{"formula": "PrNiGe₃ (praseodymium nickel germanide)", "sg": "#107", "xc": "LDA", "density [g/cm^3]": 7.85, "density of states at the Fermi energy [per eV per atom]": 0.22}
{"formula": "Ba₄Sb₂O", "sg": "#54", "xc": "r²SCAN", "density [g/cm^3]": 4.94, "E_compound − E_competing phases [meV/atom]": 83, "E_coh [eV atom⁻¹]": 4.01}